Computed values

vdW-DF gives lead(IV) oxide(100) (I4/m, tetragonal) (11.2 Å thick film) (remark: doubtful: it includes the strain energy of another functional's geometry) a surface formation energy of 0.46 J m-2.

DFT (PBEsol) predicts that La5NO2SeS3 (Cm, monoclinic) has a V/N of 21.8 Å³/atom.

HSE06 hybrid DFT gives Au2InSn(11-20) (R3m, rhombohedral) (4.0 Å thick film) a workfunction of 4.31 eV.

HSE06 hybrid DFT gives a neutral Si-on-Ag antisite (SiAg) in YAg2Si2 (I4/mmm, tetragonal) (supercell size: 25 atoms, reference: pure elements) (remark: doubtful: it includes the strain energy of another functional's geometry) an E_form of 1.47 eV.

HSE06 hybrid DFT gives tetragonal yttrium niobate (I41/a, tetragonal) a D_calc of 5.535 g/cm3, an average nearest-neighbor distance ⟨dNN⟩ of 1.941 angstrom, a cell parameter a of 5.185 angstrom, a cell length c of 10.97 angstrom and a mean separation ⟨d⟩ between yttrium and its 8 closest neighbors of 2.355 angstrom. When it is measured, the density is 5.7 g/cm³ (fergusonite, tetragonal, natural mineral) and a = 5.16, c = 10.89 Å (fergusonite-(Y), scheelite type).

r2SCAN meta-GGA gives ytterbium orthovanadate(110) (I41/amd, tetragonal) (4.9 Å thick film) (remark: doubtful; 4f levels left out) an ionization energy of 8.01 eV.

optB88-vdW gives W3GeSi5(110) (I4mm, tetragonal) (6.8 Å thick film) (remark: doubtful: it includes the strain energy of another functional's geometry) a surface formation energy of 2.18 J m-2.

r2SCAN meta-GGA predicts that La6SnP2Se3 (P-1, triclinic) has a density of states N(E) averaged over approximately EF ± 0.4 eV of 0.359 states/eV per atom.

HSE06 hybrid DFT gives a neutral Se-site vacancy (VSe) in ordered PbS0.5Se0.25Te0.25 (P-1, triclinic) (supercell size: 32 atoms, reference: pure elements) (remark: doubtful: it includes the strain energy of another functional's geometry) an E_form of 2.41 eV.

DFT-LDA gives CoWP2 (P63/mmc, hexagonal) a heat of formation of -0.65 eV per atom.

r2SCAN meta-GGA predicts that ScCoRhSn (Pmmm, orthorhombic) has a density of states N(E) averaged over approximately EF ± 0.4 eV of 0.314 states/eV per atom, a spin polarization ratio near the Fermi energy of 24.53 %, a modulus of rigidity (Hill average) of 67.91 GPa, a Young's modulus (Voigt–Reuss–Hill average) of 176.3 GPa, a max. atomic spin moment ms of 1.327 μB and a mixing energy relative to ScCo2Sn and ScRh2Sn in the P4/mmm structure of -4.202 meV/atom.

rVV10 gives ordered ZrI2.5Cl0.5 (Amm2, orthorhombic) a modulus of rigidity (Hill average) of 8.65 GPa, a Young's modulus (Voigt–Reuss–Hill average) of 21.66 GPa and a Poisson's ratio (Voigt–Reuss–Hill average) of 0.253.

SevenNet-l3i5 (machine-learned potential) predicts that Sc8AlIn3Se4 (R-3m) has a modulus of rigidity (Hill average) of 30.24 GPa, a Young's modulus (Voigt–Reuss–Hill average) of 80.56 GPa, an elastic stiffness constant C11 of 114.8 GPa, an elastic stiffness constant C12 of 45.71 GPa, an elastic stiffness constant C13 of 72.61 GPa and an elastic stiffness constant C33 of 114.4 GPa.

SevenNet-0 (machine-learned potential) gives a Co-on-Ni substitution (CoNi) in Hf2TiNi4Si4 (Immm, orthorhombic) (1 in every 12 substituted) a substitutional energy of 0.06 eV.

HSE06 hybrid DFT gives Zr2Nb2C3 (C2/m, monoclinic) a density of states N(E) averaged over approximately EF ± 0.4 eV of 0.250 states/eV per atom.

SOGGA predicts that a neutral Si-site vacancy (VSi) in NiSiP2 (P-4m2, tetragonal) (periodic cell with 32 atoms) has a density of states N(E) averaged over approximately EF ± 0.4 eV of 0.440 states/eV per atom.